Calculated properties

Within r²SCAN, K2AgAuO2 [C2/m] is found to have a crystallographic density Dx of 4.432 g/cm³, a mean distance to the closest neighbouring atom of 2.235 Å, a unit cell dimension a of 10.96 Å, a length of lattice vector b of 5.067 Å, a c-axis lattice parameter of 5.748 Å and a β angle of the conventional unit cell of 103.1 degrees.